Fe1 O7 P2 Sr1 (No. 14) | PBEsol, on the structure from r²SCAN+U | electronic permittivity in PBEsol: 3.34
Bi4 Cu3 La3 (No. 220) | PBEsol, on the structure from HSE06 | electronic permittivity in PBEsol: 31.04